Calculated properties

Within r2SCAN+U, Sm2MnRhO6 in P21/c, monoclinic (element: O) is found to have a formation energy of a surface O vacancy of 3.44 eV. Within r²SCAN, NaBiO3 in Pn-3 is found to have a formation energy of a surface O vacancy of -0.24 eV. Within r²SCAN, CoSc9Ga2Ta3Nb9O48 in P2, monoclinic is found to have a formation energy of a surface O vacancy of 2.82 eV. CuZnVO4 in Imma, orthorhombic (element: O) was studied in r2SCAN+U, where its formation energy of a surface O vacancy equals 1.63 eV.